First-principles data

formula; case; theory; result
the first transition state in the aqueous cleavage of the Si-O bond of Si(GeH3)3-OH (a cluster model of SiGe) by OH⁻; "3 further explicit waters, etchant at 1 mol/L, associative path; at this point: Si-O forms and H transfer"; B3LYP-D4/C-PCM; "Si-O distance (bond to the leaving group) 1.699 Å; magnitude of the imaginary frequency 649 cm-1; Si-O distance (forming bond) 2.858 Å; angle between the forming bond and the bond to the leaving group 177 degrees"
third saddle point along the aqueous acidic hydrolysis path of the Si-O bond of Si(OH)2F-OSi(OH)3 (cluster model for SiO2) with H3O⁺; "1 further explicit water, etchant at 1 mol/L, associative path; at this point: H transfer"; B3LYP-D4/C-PCM; "Si-O distance (bond to the leaving group) 1.970 Å; magnitude of the imaginary frequency 282 cm-1"
the second transition state in the aqueous cleavage of the Si-O bond of Si(OSiH3)F2-OSiH3 (a cluster model of SiO2) by F⁻; "6 further explicit waters, etchant at 1 mol/L, associative path; at this point: Si-O forms"; B3LYP-D4/C-PCM; "Si-O distance (bond to the leaving group) 1.655 Å; magnitude of the imaginary frequency 53 cm-1; Si-O distance (forming bond) 2.869 Å; angle between the forming bond and the bond to the leaving group 177 degrees"
the intermediate in the aqueous cleavage of the Si-O bond of Si(OH)2-O in the ring Si(OH)2O(SiH2O)2 (a cluster model of strained SiO2) by HO2⁻ (keeping its O-O bond); "3 further explicit waters, etchant at 1 mol/L, associative path; at this point: adduct"; B3LYP-D4/C-PCM; Si-O distance (bond to the leaving group) 1.757 Å
the second intermediate in the aqueous cleavage of the Si-O bond of Si(OH)F2-OSi(OH)3 (a cluster model of SiO2) by HO2⁻ (keeping its O-O bond); "3 further explicit waters, etchant at 1 mol/L, associative path; at this point: adduct"; B3LYP-D4/C-PCM; Si-O distance (bond to the leaving group) 1.732 Å
third intermediate in the aqueous cleavage of the Si-O bond of Si(OH)3-OH by water (helped by NH3); "3 further explicit waters, etchant at 1 mol/L, associative path; at this point: adduct"; B3LYP-D4/C-PCM; Si-O distance (bond to the leaving group) 1.856 Å
second transition state in the aqueous cleavage of the Si-O bond of SiF3-OAl(OH)2(H2O) (a cluster model of a silicate of Al) by HF with H3O⁺; "3 further explicit waters, etchant at 1 mol/L, its parts already together, associative path; at this point: 2 H transfers"; B3LYP-D4/C-PCM; "Si-O distance (bond to the leaving group) 1.645 Å; magnitude of the imaginary frequency 655 cm-1"
TS2 structure for aqueous-phase Si–O scission of Si(OSiH3)(OH)2-OH (a molecular model of SiO2) by the H2PO4⁻ anion; "3 further explicit waters, etchant at 1 mol/L, associative path; at this point: H transfer"; B3LYP-D4/C-PCM; "Si-O distance (bond to the leaving group) 1.843 Å; magnitude of the imaginary frequency 722 cm-1"
first transition state in the aqueous cleavage of the Si-O bond of Si(OSiH3)(OH)F-OSiH3 (a cluster model of SiO2) by F⁻ with NH4⁺; "3 further explicit waters, etchant at 1 mol/L, its parts already together, associative path; at this point: Si-F forms"; B3LYP-D4/C-PCM; "Si-O distance (bond to the leaving group) 1.633 Å; magnitude of the imaginary frequency 134 cm-1; Si-F distance (forming bond) 2.168 Å; angle between the forming bond and the bond to the leaving group 83 degrees"
second transition state in the aqueous cleavage of the Si-O bond of Si(OH)3-OB(OH)3⁻ (a cluster model of borosilicate glass) by OH⁻ with N(CH3)4⁺; "3 further explicit waters, etchant at 1 mol/L, its parts already together, associative path; at this point: Si-O breaks and H transfer"; B3LYP-D4/C-PCM; "Si-O distance (bond to the leaving group) 1.901 Å; magnitude of the imaginary frequency 610 cm-1"
third intermediate in the aqueous cleavage of the Si-O bond of SiF3-OHf(OH)3 (a cluster model of a silicate of Hf) by OH⁻; "3 further explicit waters, etchant at 1 mol/L, associative path; at this point: adduct"; B3LYP-D4/C-PCM; Si-O distance (bond to the leaving group) 1.854 Å
intermediate in the aqueous cleavage of the Si-O bond of Si(OH)3-OGa(OH)2(H2O) (a cluster model of a silicate of Ga) by water (helped by H3PO4); "3 further explicit waters, etchant at 1 mol/L, associative path; at this point: adduct"; B3LYP-D4/C-PCM; Si-O distance (bond to the leaving group) 1.826 Å